Mn$_{4}$Fe$_{8}$CoNi (C2); SevenNet-0 (machine-learned potential); Voigt–Reuss–Hill shear modulus: 75.40 GPa; E$_{VRH}$: 195.5 GPa; maximum phonon frequency at Γ (simulation cell): 296.0 1/cm; ν (Hill average): 0.296; longitudinal wave speed c$_{L}$ in a polycrystal: 5.492 km/s; v$_{t}$ (polycrystal): 2.955 km/s
Ta$_{2}$RuPdSn$_{2}$ (I-42d); HSE06; Voigt–Reuss–Hill shear modulus: 75.30 GPa; E$_{VRH}$: 197.8 GPa; stiffness matrix element C11: 263.3 GPa; stiffness matrix element C12: 131.4 GPa; stiffness matrix element C13: 132.6 GPa; stiffness matrix element C33: 267.6 GPa